First-principles data

PBE predicts that ordered Ta0.5Nb1.5AsN [Cm, No. 8] has an average volume per atom of 14 A^3/atom. r²SCAN gives VMoCl6 (vanadium molybdenum chloride) [P-31m, No. 162] ((10-10)-plane biaxial strain: +2%) a maximum local spin moment of 1.924 μ_B. PET-OMAD-S (machine-learned potential) predicts that silver monoxide (AgO) [P42/mmc, No. 131] ((001)-plane biaxial strain: -0.8%) (remark: without LO-TO splitting) has a highest phonon wavenumber at q = 0 (without LO–TO splitting) of 489 cm^-1. PBEsol gives RbNbSe3 (rubidium niobium selenide) [Amm2, No. 38] a ΔH_f of -0.8 eV atom⁻¹. mBJ predicts that ordered Zr0.75Ti0.25O2 [Amm2, No. 38] (remark: doubtful) has a m_e* of 3.53 m_0. MACE-MPA-0 (machine-learned potential) predicts that ordered SnHf0.5Zr0.5O3 [P4/mmm, No. 123] has a ΔH_f of -2.5 eV atom⁻¹. PBEsol predicts that Li2NbBiO6 [R3] (-0.5% biaxial strain in the (0001) plane) has an average volume per atom of 12 A^3/atom. PBE gives intermetallic RuCu2 [I4/mmm, No. 139] (in the unit cell of CoCu2) a mean distance to the closest neighbouring atom of 2.492 angstrom and an average Ru-site bond length (12 nearest neighbors) of 2.571 angstrom. PBEsol gives lanthanum aluminum oxide (LaAlO3) [R3, No. 146] a density of 5.742 g/cm^3, a mean distance to the closest neighbouring atom of 2.027 angstrom, a cell length a of 5.532 angstrom, a lattice parameter c of 14.00 angstrom and an average La-site bond length (6 nearest neighbors) of 2.408 angstrom. When LaAlO3 (pseudocubic perovskite, R-3c) is measured, the density is 6.51 g/cm³ (single crystal, 298 K). TPSS gives Sr2HfSnO6 (strontium hafnium tin oxide) [C2/m, No. 12] ((001)-plane biaxial strain: +1%) a computed E_gap of 3.9 eV. PBEsol gives Ge3SiC [R3m, No. 160] (-1% [0001] uniaxial strain) an E_strain of 1.231 meV/atom and a stress along the uniaxial loading direction (positive for tension) of -2.132 GPa. PET-OMat-S (machine-learned potential) gives CoNiSe2 [P-3m1] (-1% biaxial strain in the (0001) plane) an E_strain of 1.688 meV/atom and a mean biaxial stress (tension positive) of -1.748 GPa. LDA predicts that Sn5GeSi10 [P2] (-1% biaxial strain in the (100) plane) has an E_strain of 1.774 meV/atom and a mean biaxial stress (tension positive) of -1.212 GPa. PBE gives Cd2PbP2 (cadmium lead phosphide) [P-4m2, No. 115] a density of 6.881 g/cm^3, a mean distance to the closest neighbouring atom of 2.800 angstrom, a cell length a of 3.901 angstrom, a lattice parameter c of 7.831 angstrom and an average Cd-site bond length (5 nearest neighbors) of 2.802 angstrom. PBE gives KCuO (potassium copper oxide) [I4/mmm, No. 139] a m_e* of 0.59 m_0. PBE predicts that a sheet of ZrSSe has a mean 2D Young's modulus of 66.45 N/m.